Simulation summary

Calculations on GaZn3Ni12 [#123] with r²SCAN + SOC yield a magnetic anisotropy constant of -0.037 MJ/m³, a magnetic anisotropy energy of -0.0034 meV per magnetic atom and a spin magnetisation of 0.35 T.